| Compound | System | Theory | Remark | Result |
|---|---|---|---|---|
| the reactant complex of the gas-phase protolysis SnCl4 + CH3OH → Sn(CH3O)Cl3 + HCl | singlet | ωB97X-D3(BJ) | - | Sn-Cl distance (bond that the reaction breaks) 2.30 Å; Sn-Cl Mayer bond order (bond that the reaction breaks) 0.97; H-O distance (bond that the reaction breaks) 0.97 Å; H-O Mayer bond order (bond that the reaction breaks) 0.95; Sn-O distance (bond that the reaction forms) 2.39 Å; Sn-O Mayer bond order (bond that the reaction forms) 0.27 |
| gas-phase formation of SnCl3I and SiH2ClI from SnCl4 and SiH2I2 via ligand exchange | - | ωB97X-D3(BJ) | - | Sn-Cl distance (reacting bond in the first reactant) 2.28 Å; Sn-Cl Mayer bond order (reacting bond in the first reactant) 1.04; Hirshfeld charge on the Sn in the first reactant 0.56 e; Si-I distance (reacting bond in the second reactant) 2.41 Å; Si-I Mayer bond order (reacting bond in the second reactant) 1.18; Hirshfeld charge on the Si in the second reactant 0.24 e |
| reactant complex (RC) for the ligand-exchange reaction SnCl4 + SiH3N(CH3)2 → Sn(N(CH3)2)Cl3 + SiH3Cl in the gas phase | singlet state | ωB97X-D3(BJ) | - | Sn-Cl distance (bond that the reaction breaks) 2.33 Å; Sn-Cl Mayer bond order (bond that the reaction breaks) 0.90; Si-N distance (bond that the reaction breaks) 1.81 Å; Si-N Mayer bond order (bond that the reaction breaks) 0.81; Sn-N distance (bond that the reaction forms) 2.34 Å; Sn-N Mayer bond order (bond that the reaction forms) 0.44 |
| gaseous SnCl3(NEtMe)⁺ | doublet, cation of: trichloro(ethylmethylamido)tin | ωB97X-D3(BJ) | the ion is at best metastable | Sn-Cl distance (center to ligand) 2.253 Å; Sn-N distance 2.130 Å; smallest Cl-Sn-Cl angle 114 degrees; largest Cl-Sn-Cl angle 116 degrees; smallest Cl-Sn-N angle 103 degrees; largest Cl-Sn-N angle 104 degrees |
| vapor-phase abstraction reaction of SnCl4 with hydrogen atoms producing SnCl3 and HCl | - | ωB97X-D3(BJ) | - | Sn-Cl distance (reacting bond in the first reactant) 2.28 Å; Sn-Cl Mayer bond order (reacting bond in the first reactant) 1.04; Hirshfeld charge on the Sn in the first reactant 0.56 e |
| gaseous SnCl2(NH3) | name: amminedichlorotin | ωB97X-D3(BJ) | - | Sn-Cl distance (center to ligand) 2.403 Å; Sn-N distance 2.374 Å; Cl-Sn-Cl angle 98 degrees; Cl-Sn-N angle 83 degrees |
| gaseous SnCl3(NSi2H6) | NSi2H6: disilylamido | PBE0-D3(BJ) | - | Sn-Cl distance (centre to ligand) 2.299 Å; Sn-N distance (centre to ligand) 1.993 Å; intrinsic atomic orbital charge on the central Sn 1.37 e; Bader charge on the central Sn 2.11 e |
| gaseous SnCl3Br | - | PBE0-D3(BJ) | - | Sn-Cl distance (centre to ligand) 2.294 Å; Sn-Br distance (centre to ligand) 2.433 Å; intrinsic atomic orbital charge on the central Sn 1.24 e; Bader charge on the central Sn 2.00 e |
| gaseous SnClBr3⁺ | doublet, cation of: tribromochlorotin | ωB97X-D3(BJ) | - | Sn-Cl distance 2.235 Å; shortest Sn-Br distance (center to ligand) 2.367 Å; longest Sn-Br distance (center to ligand) 2.495 Å; smallest Br-Sn-Br angle 72 degrees; largest Br-Sn-Br angle 115 degrees; smallest Br-Sn-Cl angle 112 degrees |
| gaseous SnCl3(NEt2)⁺ | doublet, cation of: trichloro(diethylamido)tin | ωB97X-D3(BJ) | the ion is at best metastable | Sn-Cl distance (center to ligand) 2.254 Å; Sn-N distance 2.130 Å; smallest Cl-Sn-Cl angle 113 degrees; largest Cl-Sn-Cl angle 116 degrees; smallest Cl-Sn-N angle 103 degrees; largest Cl-Sn-N angle 106 degrees |
| gaseous SnCl(OMe) | name: chloro(methoxo)tin | ωB97X-D3(BJ) | - | Sn-Cl distance 2.374 Å; Sn-O distance 1.952 Å; Cl-Sn-O angle 98 degrees |
| gaseous SnCl2(OiPr)⁻ | singlet, anion of: dichloro(isopropoxo)tin | ωB97X-D3(BJ) | - | Sn-Cl distance (center to ligand) 2.482 Å; Sn-O distance 2.014 Å; Cl-Sn-Cl angle 95 degrees; Cl-Sn-O angle 95 degrees |
| gaseous SnCl2(OH2) | - | PBE0-D3(BJ) | - | Sn-Cl distance (centre to ligand) 2.418 Å; Sn-O distance (centre to ligand) 2.382 Å; intrinsic atomic orbital charge on the central Sn 0.79 e; Bader charge on the central Sn 1.26 e |
| gaseous SnCl4(NHMe2) | name: tetrachloro(dimethylamine)tin | ωB97X-D3(BJ) | - | Sn-Cl distance (center to ligand) 2.324 Å; Sn-N distance 2.328 Å; smallest Cl-Sn-Cl angle 95 degrees; largest Cl-Sn-Cl angle 122 degrees; smallest Cl-Sn-N angle 84 degrees; largest Cl-Sn-N angle 179 degrees |